compound & method & remark & result \\
\hline
reaction Pt(CH3)3(Cp)* + O* → Pt(CH3)3* + cyclo[CH(O)CHCHCHCH]* on Pt(111) & harmonic transition-state theory on r2SCAN+rVV10//rev-vdW-DF2 & the same calculation in rev-vdW-DF2 missed its lab check on barriers; only an estimate, as no saddle converged & log10(kf/s⁻¹) at 200 °C, per site at unit coverages 7.2; log10(kf/s⁻¹) at 300 °C, per site at unit coverages 8.4; log10(kf/s⁻¹) at 400 °C, per site at unit coverages 9.2; log10 kb (s⁻¹ per site, unit coverages) at 300 °C -11.2 \\
decomposition of surface-bound CH3N(CH)CH2CH2N(CH3)CH3 to surface-bound CH3N(CH3)CH2CH2NCH3 and CH on aluminum-terminated Ni2Al3(10-11) & harmonic transition-state theory on RPBE//rev-vdW-DF2 & - & decadic logarithm of the forward rate coefficient in s⁻¹ at 200 °C 5.4; decadic logarithm of the forward rate coefficient in s⁻¹ at 300 °C 6.8; decadic logarithm of the forward rate coefficient in s⁻¹ at 400 °C 7.8; log10 kb (s⁻¹ per site, unit coverages) at 300 °C -9.5 \\